Within hybrid DFT (HSE06), a neutral Ti-on-Ga antisite (next to 4 Ga, 1 Hf and 7 Ti) in HfTi5Ga6 (Immm) (36-atom cell, from the pure elements) (remark: doubtful: it includes the strain energy of another functional's geometry) is found to have a defect formation energy of 1.5 eV.
Li$_{2}$SrSe$_{2}$ (P$\bar{3}$m1) was studied in MACE-MPA-0 (machine-learned potential), where its shear modulus (Hill average) equals 26.10 GPa, its Young's modulus (Hill average) equals 63.67 GPa, its elastic constant C11 equals 71.77 GPa, its elastic constant C12 equals 18.79 GPa, its elastic constant C13 equals 21.84 GPa and its elastic constant C33 equals 72.19 GPa.